* orthorhombic Ag2PdO2 (space group Immm, #71), +2% (010) biaxial strain, out-of-plane dimension fixed: r²SCAN lowest optical phonon at the zone centre (negative if imaginary) 34.44 cm⁻¹
* Zr4VN5 (space group R-3m): PET-OMAD-S (machine-learned potential) lowest optical phonon at the zone centre (negative if imaginary) 111.5 cm⁻¹
* orthorhombic titanium orthosilicate (space group Cmmm, #65): PBEsol (remark: doubtful) lowest optical phonon at the zone centre (negative if imaginary) 91.56 cm⁻¹, mean electronic relative permittivity 5.741, long-wavelength refractive index (mean over directions) 2.396
* monoclinic H2HgF4 (space group C2/m, #12): r2SCAN+D3(BJ) lowest optical phonon at the zone centre (negative if imaginary) 99.38 cm⁻¹